GeNb<sub>2</sub>S (010) (Imm2, No. 44), 5.2 Å thick film by DFT (PBE) (remark: doubtful: it includes the strain energy of another functional's geometry) → E<sub>surf</sub> 1.9 J/m2
Ir<sub>2</sub>Si<sub>2</sub>TaZr (100) (Pmn2<sub>1</sub>, No. 31), 5.8 Å thick film by DFT (LDA) (remark: doubtful: it includes the strain energy of another functional's geometry) → E<sub>surf</sub> 3.2 J/m2
Ag<sub>2</sub>BaSe<sub>4</sub>Sn (010) (I222, No. 23), 7.7 Å thick film by PET-MAD-S 1.6 (machine-learned potential) → E<sub>surf</sub> 0.2 J/m2
GePb2 (I-4m2), (100) surface, 9.3 Å film by DFT (PBE) → E<sub>surf</sub> 0.1 J/m2
ordered Ga<sub>0.2</sub>Al<sub>0.8</sub>As (100) (Imm2, No. 44), 8.1 Å thick film by MACE-MPA-0 (machine-learned potential) → E<sub>surf</sub> 0.6 J/m2
B2 CoFe (110), 5.9 Å thick film by DFT (LDA) (remark: doubtful: it includes the strain energy of another functional's geometry) → E<sub>surf</sub> 3.1 J/m2
AgCa (100) (Cmcm, No. 63), 6.1 Å thick film by DFT (LDA) (remark: doubtful: it includes the strain energy of another functional's geometry) → E<sub>surf</sub> 1.0 J/m2
TiP-type HfP (11-20), 5.4 Å thick film by PET-OMat-S (machine-learned potential) → E<sub>surf</sub> 1.7 J/m2